First-principles data

We ran DFT-r2SCAN on amorphous InGaZnO₄ (quenching rate = 3 K/ps) containing one interstitial O₂ molecule (charge 0, as a triplet O2 molecule, with O bonded to Zn at 2.25 Å, and O bonded to In at 2.52 Å) (remark: a learned potential made the glass) and found that its internuclear separation of the bonded O–O pair is 1.218 angstrom, its highest harmonic wavenumber of the defect with the host atoms frozen is 1451 1/cm and its mean atoms-in-molecules (AIM) charge of that oxygen is -0.09 e.